Task: estimate the PET-MAD-S 1.6 (machine-learned potential) result for K4CdSb2 in R-3m.
Answer: wavenumber of the lowest-lying optical phonon at the Brillouin zone centre (negative if imaginary) 24.98 1/cm

Experimentally, unstrained ZnTe (zincblende, F-43m) has a Debye temperature of 223 K (from elastic constants, low-temperature limit).
Q: What does GGA-PBEsol give for zinc blende ZnTe (ε_biax = -1.5% in the (001) plane)?
A: The isotropic aggregate V_S is 2.035 km s⁻¹ and the Debye characteristic temperature from elastic data is 224.4 K.

Task: estimate the GGA-PBEsol result for Ba4Te3Se in Pm-3m.
Answer: bulk elastic modulus 34 GPa

Task: estimate the GGA-PBEsol result for GaAl2N3 in P3m1 (ε_biax = -1% in the (0001) plane).
Answer: V/N 10.6 Å^3/atom